{"compound": "ordered RhAl₁.₅In₁.₅", "space_group": "Pmc2₁", "method": "optPBE-vdW", "V/N [Å³ per atom]": 19.2}
{"compound": "NpAsTe", "space_group": "P4/nmm", "method": "r²SCAN", "V/N [Å³ per atom]": 25.8}
{"compound": "Pd₂MgSr", "space_group": "R-3m", "method": "r²SCAN", "V/N [Å³ per atom]": 23.2}
{"compound": "SnBaSO₂", "space_group": "P4/mmm", "method": "GGA-PBEsol", "V/N [Å³ per atom]": 17.7}